| Crystal | Space group | Theory | Average Zn-site bond length (5 nearest neighbors) [Å] |
|---|---|---|---|
| Li3Zn2Bi2 | C2/m | DFT-PBEsol | 2.738 |